{"formula": "Li₂AgGa", "sg": "F-43m, no. 216", "case": "spin-orbit: if heavy", "xc": "r2SCAN", "r2SCAN resistivity of a square wire of width 8 nm at 300 K, including any spin-orbit correction [μΩ cm]": 19.4}
{"formula": "Ti₃NbC", "sg": "C2/m, no. 12", "xc": "r2SCAN", "r2SCAN resistivity of a square wire of width 8 nm at 300 K, including any spin-orbit correction [μΩ cm]": 117.3, "Drude relaxation time at 300 K (r2SCAN, with any spin-orbit correction) [fs]": 6.4, "phonon-limited resistivity at 77 K from the Ziman formula (r2SCAN, including any spin-orbit correction) [μΩ cm]": 16.52, "bare plasma frequency from the r2SCAN functional, after any correction for spin-orbit effects [eV]": 2.63, "(1/ρ)(dρ/dT) of the phonon-limited resistivity at 300 K in r2SCAN with any SOC correction [% per K]": 0.374, "ρ_max/ρ_min over directions (r2SCAN, SOC-corrected where applicable)": 1.23}
{"formula": "gamma''-NbNi₃", "sg": "I4/mmm, no. 139", "xc": "r2SCAN", "r2SCAN resistivity of a square wire of width 8 nm at 300 K, including any spin-orbit correction [μΩ cm]": 19.9, "Drude relaxation time at 300 K (r2SCAN, with any spin-orbit correction) [fs]": 24.6, "phonon-limited resistivity at 77 K from the Ziman formula (r2SCAN, including any spin-orbit correction) [μΩ cm]": 1.31, "bare plasma frequency from the r2SCAN functional, after any correction for spin-orbit effects [eV]": 4.24, "temperature coefficient of resistivity (TCR) due to electron-phonon scattering at 300 K [% per K]": 0.377, "ρ_max/ρ_min over directions (r2SCAN, SOC-corrected where applicable)": 1.74}
{"formula": "SrAg₅", "sg": "P6/mmm, no. 191", "xc": "r2SCAN", "r2SCAN resistivity of a square wire of width 8 nm at 300 K, including any spin-orbit correction [μΩ cm]": 12.2, "Drude relaxation time at 300 K (r2SCAN, with any spin-orbit correction) [fs]": 15.3, "phonon-limited resistivity at 77 K from the Ziman formula (r2SCAN, including any spin-orbit correction) [μΩ cm]": 1.64, "bare plasma frequency from the r2SCAN functional, after any correction for spin-orbit effects [eV]": 6.51, "(1/ρ)(dρ/dT) of the phonon-limited resistivity at 300 K in r2SCAN with any SOC correction [% per K]": 0.342, "ρ_max/ρ_min over directions (r2SCAN, SOC-corrected where applicable)": 2.26}